Within SevenNet-l3i5 (machine-learned potential), CdSnSi2O6 in #15 (-2.4% isotropic strain within the (001) plane) is found to have a strain energy per atom of 7.716 meV per atom and a mean in-plane stress σ∥ (positive = tensile) of -4.061 GPa.
Within PET-OMat-S (machine-learned potential), Ga2InN3 in #146 (under uniaxial strain of +1.6% in the [0001] direction, other dimensions fixed) is found to have a strain energy per atom of 2.997 meV per atom and a σ (uniaxial, tension positive) of 4.563 GPa.
Cs2LiScCl6 in #166 (+3.6% isotropic strain within the (10-10) plane) was studied in DFT-PBEsol, where its strain energy per atom equals 7.902 meV per atom and its mean in-plane stress σ∥ (positive = tensile) equals 1.211 GPa.
anatase TiO2 (-1.5% [001] uniaxial strain) was studied in DFT-r2SCAN, where its strain energy per atom equals 1.302 meV per atom and its σ (uniaxial, tension positive) equals -1.838 GPa.
Nb2CN in #44 (under biaxial strain of +3% in the (010) plane, other dimensions fixed) was studied in PET-MAD-S 1.6 (machine-learned potential), where its strain energy per atom equals 36.41 meV per atom and its mean in-plane stress σ∥ (positive = tensile) equals 16.55 GPa.
YAlO3 in R32 (+2% biaxial strain in the (0001) plane, other dimensions held) was studied in DFT-PBEsol, where its strain energy per atom equals 12.48 meV per atom and its mean in-plane stress σ∥ (positive = tensile) equals 8.728 GPa.
Within MACE-MPA-0 (machine-learned potential), ordered W0.75Mo0.25B2 in #156 (+1.6% [0001] uniaxial strain) is found to have a strain energy per atom of 3.531 meV per atom and a σ (uniaxial, tension positive) of 7.516 GPa.
Within optB88-vdW, ordered SnS1.5Se0.5 in #156 (+1% isotropic strain within the (0001) plane) is found to have a strain energy per atom of 1.886 meV per atom and a mean in-plane stress σ∥ (positive = tensile) of 1.204 GPa.
Cs2RbF3 in I4/mmm (-1.2% biaxial strain in the (110) plane) was studied in DFT-PBE, where its strain energy per atom equals 1.124 meV per atom and its mean in-plane stress σ∥ (positive = tensile) equals -0.576 GPa.
WSeTe in P3m1 (-3.6% biaxial strain in the (0001) plane) was studied in PBE+rVV10L, where its strain energy per atom equals 38.40 meV per atom and its mean in-plane stress σ∥ (positive = tensile) equals -7.821 GPa.
Within MACE-MPA-0 (machine-learned potential), EuMg2Bi2 in #164 (+2.4% isotropic strain within the (0001) plane) is found to have a strain energy per atom of 7.238 meV per atom and a mean in-plane stress σ∥ (positive = tensile) of 1.464 GPa.
In3AlP2Sb2 in #160 (+1% [11-20] uniaxial strain) was studied in DFT-PBEsol, where its strain energy per atom equals 0.415 meV per atom and its σ (uniaxial, tension positive) equals 0.569 GPa.